α-cristobalite SiO2(101) with 4.9 single silanols per nm², reaction O-AlMe(OiPr)* + H2O → O-AlMe(OH)* + iPrOH (co-reactant's ligand exchange; following O-H* + AlMe2(OiPr) → O-AlMe(OiPr)* + CH4; the grafted Al is bonded to one O and one OH of the surface), 1.63 nm² cell; HSE06-D3(BJ)//r2SCAN+rVV10 (remark: r2SCAN+rVV10 missed its lab check on barriers); activation energy from the adsorbed state: 0.32 eV; transition-state energy relative to the separated reactants: -0.65 eV; E$_{a}$,rev (from adsorbed products): 0.11 eV; overall barrier height including desorption, max(E$_{j}$ − E$_{i}$) over all states i and later states j: 1.51 eV
(111) surface of silicon with one H atop every top-layer Si atom, etch step Cl2(g) → Cl (on a further Si) + Cl (on a further Si), with the surface's Si-Si and Si-Si parted, and Si-H formed (the first reaction of Cl2 near the Ge-Si back bond of (*Si)GeCl3), 1.15 nm² cell; HSE06-D3(BJ)//r2SCAN+rVV10 (remark: r2SCAN+rVV10 missed its lab check on barriers; another bond may react more easily; its electronic state is in doubt); activation energy from the adsorbed state: 0.95 eV; transition-state energy relative to the separated reactants: 0.66 eV; E$_{b}$,rev: 1.46 eV; effective activation energy E$_{a}$,eff (largest uphill climb from any state to a later one): 0.95 eV